Formula  Symmetry  Functional  Perceptual lightness L*  a*  b* coordinate in CIELAB colour space  CIELAB chroma
Mg₂Ni₂Ge  Immm, no. 71  r2SCAN  77  1  5  5
Mg₂Ag₄In₃  R-3m, no. 166  r2SCAN  85  0.00  -4  4
Mg₂Rh₃Sb  Cmmm, no. 65  r2SCAN  75  -1  2  3
Au₂CuAl  C2/m, no. 12  r2SCAN  81  4  4  5
Ti₄AgC₃  P6₃/mmc, no. 194  r2SCAN  74  3  2  4
Sr₂Au₁₂Zn₅  R-3m, no. 166  r2SCAN  90  -2  11  11
Hf₄GaGe₇  I-4m2, no. 119  r2SCAN  80  0.00  2  2
HfZr₂Rh  Cmcm, no. 63  r2SCAN  81  0.00  4  4
CaSnP  P4/nmm, no. 129  r2SCAN+rVV10  70  -3  5  6
CaLaPd4  F-43m  r2SCAN  76  10  4  11
MgRhAl₅  P4/mmm, no. 123  r2SCAN  88  -1  4  4
LaPd₂Sn  P6₃/mmc, no. 194  r2SCAN  65  5  -2  6
Bi₂Se  P-3m1, no. 164  r2SCAN+rVV10  85  -5  -2  6
SbN₂Se₂  C2/m, no. 12  r2SCAN+rVV10  58  4  -6  7
La2Pt4In3  Cmce  r2SCAN  76  3  3  4
Sc₃Sn  Pm-3m, no. 221  r2SCAN  73  1  -1  1